Simulation summary

r2SCAN+D3(BJ) gives MgThBr6 [C2/m] (remark: doubtful) an average electron effective mass of 1.92 m_0. DFT-HSE06 predicts that CaNa₂SSiTe₃ [Cm] has an average electron effective mass of 0.48 m_0. DFT-PBEsol predicts that Al₅AsBi₂P₂ [I-4m2] (remark: doubtful: the gap is so narrow that the bands may be inverted) has an average electron effective mass of 0.15 m_0. DFT-PBEsol predicts that Ba₂GaO₆Ta [Fm-3m] (remark: doubtful) has an average electron effective mass of 1.14 m_0. TASK gives STe₂Zn₃ [Imm2] an average electron effective mass of 0.19 m_0. TASK predicts that SnSi11 [P-4m2] has an average electron effective mass of 0.28 m_0. MS1 gives Ge₂InO₇Y [C2] an average electron effective mass of 0.35 m_0. GFN1-xTB (tight binding) gives Br₄Cu₂Zn [P-42m] an average electron effective mass of 0.53 m_0. rVV10 gives As₂Bi₄S₃ [P-3m1] an average electron effective mass of 0.09 m_0. DFT-PBEsol gives HgMgSeTe₃Zn₂ [Cm] an average electron effective mass of 0.08 m_0. HISS gives HfO₈Zn₆ [Fm-3m] an average electron effective mass of 0.29 m_0. DFT-r2SCAN gives Zr2Ni2AlSb [I-42d] (remark: doubtful) an average electron effective mass of 0.65 m_0.